Computed values

According to r2SCAN+rVV10, Na2Tl2SI2 [I4/mmm] has a magnetic moment of 0.0 μB per atom.
At the r2SCAN level, Rb10Cd3O8 [Cm] shows a magnetic moment of 0.0 μB per atom.